Ni2AuIn2 (space group P3m1) by SevenNet-0 (machine-learned potential) => cell volume per atom 17.4 A^3/atom
tetragonal V4Nb4Mo (space group No. 139) by DFT (r2SCAN) => cell volume per atom 15.6 A^3/atom